Simulation summary

| compound | space group | method | energy of formation [eV per atom] |
|---|---|---|---|
| ZnSrP | C2/m, No. 12 | PBEsol | -0.77 |